DFT results

HSE run on low quartz (silicon dioxide), Y dopant on a Si site (Y_Si), charge 0, spin 1/2, about C1 symmetry, nucleus: O with 1 Si at 1.67 Å and 1 Y at 2.59 Å, with the most spin finished: integrated p spin density inside the atomic PAW sphere = 0.711 electrons